Simulation summary

Formula & Space group & System & Theory & Result \\
\hline
monoclinic Bi$_{5}$SnLa$_{6}$ & C2/m & 119Sn Mössbauer spectrum & r2SCAN+rVV10 & Sn isomer shift δ (vs. CaSnO$_{3}$ or SnO$_{2}$) 2.06 mm/s; quadrupolar splitting for Sn -0.11 mm/s \\
RbZnVF6 & Imma & - & HSE06 hybrid DFT & calculated band gap E$_{g}$ 3.7 eV \\
tetragonal Ag$_{2}$Pt$_{5}$Mn & I4/mmm & - & r2SCAN meta-GGA & plasma energy 4.54 eV; RMS Fermi velocity 4.54 ×10⁵ m/s; electrical resistivity times electron MFP 13.3 ×10⁻¹⁶ Ω m²; lowest plasma frequency ω$_{p}$ 3.20 eV; ω$_{p}$,max 5.08 eV; ρλ product along the best axis 10.7 ×10⁻¹⁶ Ω m² \\
Tl2MgNpSe4 & P2/m & - & r2SCAN+rVV10 shifted to the HSE06 gap & calculated onset energy in excess of the band gap E$_{g}$ 0.53 eV; threshold energy for direct absorption of 10 per micrometer 2.30 eV; direct absorption coefficient at 589 nm 4.2 per μm; photovoltaic efficiency limit of a 0.5 μm film from direct optical transitions 18.8 % \\
monoclinic NpNa$_{2}$N$_{3}$ & C2/m & - & r2SCAN meta-GGA & CBM effective mass 13.00 mₑ \\
tetragonal NaPuWO$_{8}$Se & I$\bar{4}$ & - & r2SCAN+U & NN Se–O separation 1.65 Å; NN W–O separation 1.79 Å; NN Pu–O separation 2.41 Å; NN Na–O separation 2.53 Å \\
orthorhombic CoSO$_{4}$ & Pmn2$_{1}$ & - & r2SCAN+U & principal EFG component V$_{zz}$ at the Co site 8.59 ×10²¹ V/m²; asymmetry parameter η of the Co EFG tensor 0.74; magnitude of e²qQ/h at the Co site 87.3 MHz; highest Co NQR frequency 17.6 MHz; principal EFG component V$_{zz}$ at the S site -2.68 ×10²¹ V/m²; asymmetry parameter η of the S EFG tensor 0.04 \\
tetragonal AlTiPt$_{2}$ & I4/mmm & - & r2SCAN meta-GGA & real part of the dielectric function at 633 nm 5.3; imaginary dielectric function ε$_{2}$(633 nm) 18 \\